BBiO$_{3}$ (R$\bar{3}$c) was studied in DFT (r2SCAN), where its net magnetization equals 0.00 Bohr magnetons per atom. Within PBEsol, Reuss's bound at 300 K, Ga$_{2}$GeN$_{4}$Zn (I$\bar{4}$) is found to have a PBEsol Reuss bulk modulus K$_{R}$ at 300 K of 180.2 GPa. Within DFT (r2SCAN), Li2SnSe3 (Cc) is found to have an electronic dielectric permittivity ε$_{el}$ (r2SCAN meta-GGA) of 5.21. Within DFT (r2SCAN), B2O3 (R3) is found to have a net magnetization of 0.00 Bohr magnetons per atom. Within r2SCAN+rVV10, cubic OSZr (NM calculation) is found to have a density ρ of 4.98 g/cm^3 and a cohesion energy of 6.81 eV/atom. In the lab, OSZr (cubic, P213) shows a density of 4.87 g/cm³. Li2LuBiI6 (P21/m) was studied in r2SCAN+D4, where its cell volume per atom equals 36.1 A^3/atom. CsAu3O4 (C2/m) was studied in DFT (r2SCAN), where its K$_{0}$ equals 26 GPa. I$_{6}$MnTh (R$\bar{3}$) was studied in r2SCAN+U, where its density ρ equals 5.22 g/cm^3 and its E$_{hull}$ (compound itself excluded from the hull) equals 55 meV atom⁻¹.